{"formula": "GaGe2Sb", "sg": "I-42d", "xc": "GGA-PBEsol", "θ_D^el [K]": 280.8}
{"formula": "TiMoCN", "sg": "P3", "xc": "GGA-PBEsol", "electronic density of states near the Fermi level (within about 0.4 eV) [states/eV per atom]": 0.417}
{"formula": "CdLiRbS₂", "sg": "C2/m, monoclinic", "xc": "r2SCAN+D3(BJ)-ATM", "remark": "doubtful: it includes the strain energy of another functional's geometry", "heat of formation [eV per atom]": -1.28}
{"formula": "Au₂Sr₂Ba₂O", "sg": "I4/mmm, tetragonal", "xc": "HSE06 hybrid DFT", "computed electronic band gap [eV]": 0.00}
{"formula": "RaBiO2I", "sg": "Cmcm", "xc": "PET-MAD-S 1.6 (machine-learned potential)", "remark": "without LO-TO splitting", "maximum zone-center phonon frequency (no LO-TO splitting) [cm^-1]": 517}
{"formula": "PtTaSe₂Te₂", "sg": "Pm, monoclinic", "case": "two-dimensional (2D) nanosheet, 2-layer", "xc": "rev-vdW-DF2", "remark": "doubtful", "vacuum work function [eV]": 4.64}
{"formula": "Al₂S₃", "sg": "I4₁md, tetragonal", "xc": "r2SCAN meta-GGA", "compression modulus [GPa]": 35}
{"formula": "PbRb₂O₃", "sg": "Pnma, orthorhombic", "case": "Ga at the Pb position (GaPb), sublattice concentration 1/4", "xc": "DD-RSH-CAM", "remark": "doubtful", "computed widest DOS gap near the Fermi level E_F [eV]": 3.799}
{"formula": "monoclinic Gd₂O₃", "sg": "C2/m, monoclinic", "case": "La at the Gd position (LaGd) (site 2 of 3), sublattice concentration 1/12", "xc": "GGA-PBEsol", "substitution energy E_sub [eV]": 0.28}
{"formula": "W₄TaZr", "sg": "P6₃mc, hexagonal", "xc": "r2SCAN meta-GGA", "heat of formation [eV per atom]": -0.02}
{"formula": "1T-PtSe2", "sg": "P-3m1", "case": "sheet, 2 layers", "xc": "rev-vdW-DF2", "remark": "doubtful", "vertical distance between the top and bottom atoms [Å]": 7.779, "mean interlayer d-spacing [Å]": 5.141}
{"formula": "InZr₄N", "sg": "P2/m, monoclinic", "case": "neutral Zr vacancy defect (VZr) (site 3 of 5), simulation box of 24 atoms", "xc": "GGA-PBEsol", "remark": "doubtful: the average over energy may be far from the value at the Fermi level itself, and can even change the other way", "electronic density of states near the Fermi level (within about 0.4 eV) [states/eV per atom]": 0.785}
{"formula": "RuTi₃Sc₂Li₂O₁₂", "sg": "P1, triclinic", "xc": "r2SCAN meta-GGA", "highest spin moment of any atom [Bohr magnetons]": 1.481}
{"formula": "Al5PAsSb3", "sg": "R3m", "xc": "MACE-MPA-0 (machine-learned potential)", "C44 [GPa]": 25.04, "Poisson's ratio (Voigt–Reuss–Hill average)": 0.306, "hardness (Vickers, empirical estimate) [GPa]": 4.129, "longitudinal wave velocity of the polycrystalline aggregate [km/s]": 5.070, "v_t (polycrystal) [km/s]": 2.678, "θ_D^el [K]": 299.4}
{"formula": "Ga₃PdPt₄Sr₂", "sg": "P4̄m2, tetragonal", "case": "neutral Pt vacancy defect (VPt) (site 1 of 3), simulation box of 30 atoms", "xc": "r2SCAN meta-GGA", "average nearest-neighbor outward relaxation at the defect site [Å]": -0.139, "maximum atomic displacement in the host lattice [Å]": 0.316}
{"formula": "TaCr3Al2C2", "sg": "P3m1", "case": "neutral O interstitial, 32-atom cell", "xc": "GGA-PBEsol", "remark": "doubtful: the average over energy may be far from the value at the Fermi level itself, and can even change the other way", "electronic density of states near the Fermi level (within about 0.4 eV) [states/eV per atom]": 0.706}